We ran r²SCAN on InNi2Ge (space group Pmmn) and found that its E_f is -0.19 eV per atom.

When GaY2S (space group Cmcm) is calculated with r2SCAN+rVV10 (remark: without scattering by electrons; metallic, and in good metals electrons carry most of the heat; the lattice part leaves out scattering by electrons, so may be too high), the a-axis lattice thermal conductivity at 300 K (r2SCAN, phonon BTE) is 13.49 W/m-K, the κL along b at 300 K (r2SCAN, phonon BTE) is 6.67 W/m-K, the c-axis κ_lat at 300 K from first-principles Boltzmann transport (r²SCAN) is 16.52 W/m-K, the isotropic average of the lattice thermal conductivity tensor at 300 K without isotopic disorder (phonon Boltzmann equation, r2SCAN meta-GGA) is 12.43 W/m-K and the maximum directional lattice thermal conductivity at 300 K from the Boltzmann transport equation with r2SCAN is 16.52 W/m-K.

We ran rev-vdW-DF2 on 3R-CaSi2 and found that its D_calc is 2.40 g/cm^3, its decomposition energy (negative if stable) is -16 meV per atom and its D(EF) is 0.24 per eV per atom. In experiments on CaSi2 (C12, R-3m), the density is 2.5 g/cm³.

When InAuSe2 (space group I-42m) is calculated with DD-r2SCANH with spin-orbit coupling, the excess of the smallest direct bandgap over the fundamental bandgap at the DD-r2SCANH level is 0.34 eV.

We ran r²SCAN on PdSr3Ba2 (space group Cmcm) and found that its magnetization M is 0.00 Bohr magnetons per atom.

When Sr3Cr2O7 (space group I4/mmm) is calculated with r2SCAN+U, the volume is 12.2 A^3/atom.

We ran r²SCAN on BiAl8As7 (space group F-43m) and found that its magnetization M is 0.00 Bohr magnetons per atom.

We ran r2SCAN+U on MnMg30CuO32 (space group P4/mmm) and found that its D_calc is 3.77 g/cm^3 and its decomposition energy (negative if stable) is 21 meV per atom.